zinc-blende ZnSe [F-43m]
functional: HSE06@PBE
calculated band gap: 2.56 eV
lab value: band gap = 2.8 eV (0 K)